First-principles data

Q: What does r²SCAN + defect scattering theory give for Ru at the Cu position (RuCu) in CuAl2 (space group I4/mcm, no. 140) (remark: not checked against measurements)?
A: The Tr(Δρ0)/(3c) (c → 0) is 7.89 μΩ cm per at.%, the a-axis residual resistivity per atomic percent in the dilute limit is 7.95 μΩ cm per at.% and the dilute-limit defect resistivity per at.% for current along c is 7.76 μΩ cm per at.%.

Q: What does PBEsol + defect scattering theory give for vanadium at the Co position in CoSi (space group P213, no. 198) (remark: not checked against measurements; only the initial slope, as a whole at.% may add far less; may not be converged with the cell's size; it's magnetic in only some functionals)?
A: The dρ_0/dc (c → 0) is 2860 μΩ cm per at.%.

Task: estimate the r²SCAN + defect scattering theory result for an interstitial Cl atom (Cl(i)) in NiSi (space group Pnma, no. 62) (remark: not checked against measurements; a host atom left its site as it relaxed; another form has nearly the same energy).
Answer: Tr(Δρ0)/(3c) (c → 0) 33.4 μΩ cm per at.%, a-axis residual resistivity per atomic percent in the dilute limit 24.8 μΩ cm per at.%, dρ_0,b/dc (c → 0) 33.6 μΩ cm per at.% and dilute-limit defect resistivity per at.% for current along c 41.9 μΩ cm per at.%

Task: estimate the LAK + defect scattering theory result for off-center F on Al's site in NiAl (space group Pm-3m) (remark: not checked against measurements).
Answer: dρ_0/dc (c → 0) 11.5 μΩ cm per at.%